Q: What does HSE06 on r2SCAN geometries give for an O atom (bonded to 1 In, 1 Ga and 1 Zn; 3.00 Å from the defect) at an O vacancy (charge 0; the missing O was bonded to 1 In and 2 Ga; nearest metals Ga at 1.3 Å, In at 1.9 Å, Ga at 2.0 Å, Zn at 3.3 Å and Ga at 3.4 Å) in amorphous indium gallium zinc oxide with an atomic ratio of In:Ga:Zn = 1:4:1 (remark: such values missed their lab check; a learned potential made the glass)?
A: The quadrupole coupling C_Q of ¹⁷O is 5.41 MHz.

Q: What does HSE06 on r2SCAN geometries give for an O atom (bonded to 2 In and 2 Zn; 2.10 Å from the defect) at an O vacancy holding two H (charge 0; as two H on metals; the missing O was bonded to 3 In and 1 Zn; nearest metals In at 1.7 Å, Zn at 2.3 Å, In at 2.4 Å, In at 2.7 Å and In at 3.6 Å) in amorphous In-Zn oxide (In:Zn = 1:3) (remark: such values missed their lab check; a learned potential made the glass; the sign means little, as η is near 1)?
A: The quadrupole coupling C_Q of ¹⁷O is -2.51 MHz.

Task: estimate the HSE06 on r2SCAN geometries result for bulk GaP (F-43m) in which 3.12% of the gallium sites are occupied by thallium (impurity density 7.7×10²⁰ cm⁻³) (neutral dopants in a periodic supercell, undoped r2SCAN lattice parameters, without SOC) (remark: not checked against measurements).
Answer: energy of the conduction valley at L relative to the band edge (undoped host) 0.240 eV, change on doping in the energy of the conduction valley at L relative to the band edge -0.011 eV, energy of the conduction valley at Γ relative to the band edge (undoped host) 0.508 eV and change on doping in the energy of the conduction valley at Γ relative to the band edge -0.028 eV

Task: estimate the HSE result for a F substitutional on O adjacent to a Mg substitutional on Al in θ-aluminum oxide (charge +1, spin 1/2, on the O site with 3 Al at a mean 1.83 Å and the Al site with 6 O at a mean 1.93 Å, about C1 symmetry, nucleus: O with 3 Al at 1.77 to 1.87 Å, 2.63 Å from the atom with the most spin) (remark: HSE06, which gave the structure, may spread the hole too far).
Answer: isotropic ¹⁷O hyperfine coupling a -10.4 MHz, axial ¹⁷O hyperfine coupling b (A∥ = a + 2b) -10.4 MHz, quadrupole coupling eQVzz/h of ¹⁷O 3.82 MHz, field-gradient asymmetry η 0.38, net spin on the atom (in its Voronoi cell) 0.058 electrons and net s spin on the atom (in its PAW sphere) 0.002 electrons

Task: estimate the r2SCAN+rVV10//rev-vdW-DF2 result for atomic Cl adsorbed on Al/Ni-terminated NiAl(110) precovered with 12.8 H per nm² (0.94 nm² cell) (remark: the same calculation in rev-vdW-DF2 missed its lab check on clean surfaces).
Answer: adsorption energy (negative if bound) -3.44 eV and change in adsorption energy from the clean surface (positive if weaker) 0.02 eV

Task: estimate the LAK ΔSCF on r2SCAN geometries result for an O atom (of a hydroxyl; neighbours Zn at 1.89 Å (which has 2 O), Zn at 1.97 Å (4 O); H at 0.984 Å; 0.98 Å from the defect) at interstitial H (charge -1; as a hydroxyl; nearest metals Zn at 2.3 Å, Zn at 2.4 Å, Ga at 2.6 Å, Zn at 2.9 Å and Ga at 2.9 Å) in amorphous Ga-Zn oxide (Ga:Zn = 1:1) (remark: a learned potential made the glass; metals trap two of the electrons; includes a lasting rearrangement of the glass; without the cell's charged background, about 0.2 eV higher per unit of positive charge).
Answer: core-level O 1s binding-energy shift (relative to its element's mean in the defect-free film) 0.95 eV

Q: What does r²SCAN give for cubic SrTiO3 (Pm-3m) with Ce on 12.5% of the Ti sites (2.1×10²¹ cm⁻³) (periodic array of neutral dopants, at the undoped r2SCAN lattice, no spin-orbit coupling) (remark: not checked against measurements; forms that distort the whole host were lower)?
A: The shift on doping of the lowest level into which the conduction band edge splits is 0.068 eV, the spectral weight of the lowest level into which the conduction band edge splits is 64 %, the shift on doping of the second-lowest level into which the conduction band edge splits is 0.698 eV and the spectral weight of the second-lowest level into which the conduction band edge splits is 31 %.

Task: estimate the rev-vdW-DF2 on r2SCAN+rVV10 geometries result for one hydrogen atom on suspended defect-free monolayer 1H-WS2 (remark: r2SCAN+rVV10 missed the one such barrier measured; bonds of the sheet break open; partly strain, at r2SCAN+rVV10's lattice constant).
Answer: energy relative to the free atom (at the transition state for passing through) 0.36 eV and energy relative to ½ H2 (at the transition state for passing through) 2.78 eV